crystal  system  theory  remark  result
Cl substituting on the Si site at the (211) twin interface in C11b-type WSi<sub>2</sub>  Si substitutional site, 2.0 Å off the boundary plane, 1 solute/0.85 nm²  r²SCAN  not checked against measurements  energy of the segregated solute minus that of the solute on a substitutional site in bulk WSi<sub>2</sub> -0.11 eV
S substituting for W at the coincidence interface of tetragonal WSi2(110) with Ti-terminated TiN(111)  one solute atom per 0.71 nm², matched at 4:9 surface cells, rotated by 0.2°, TiN strained by 1.2% and 0.4%  PBEsol  not checked against measurements; an idealized interface, with no sites tried inside the TiN; the solute relaxes over 1 Å off that site  solute binding energy at the most stable site relative to a substitutional site in bulk WSi<sub>2</sub>, negative if bound -3.14 eV